Simulation summary

C14H13AgClN5O4 [P21/m]; r2SCAN+rVV10; nearest-neighbour C–H distance 1.08 angstrom; nearest-neighbour C–N distance 1.16 angstrom; closest C–C contact distance 1.38 angstrom; nearest-neighbour O–Cl distance 1.44 angstrom; nearest-neighbour Ag–N distance 2.15 angstrom
KEuAg2Te4 [P4mm, no. 99], 151Eu Mössbauer spectrum; r2SCAN+rVV10; δ(Eu) relative to EuF<sub>3</sub> -11.1 mm/s; quadrupole coupling eQV_zz at the Eu site 3.21 mm/s; europium electric field gradient (V<sub>zz</sub>) 2.55 ×10²¹ V/m²; EFG asymmetry parameter η at the Eu site 0.00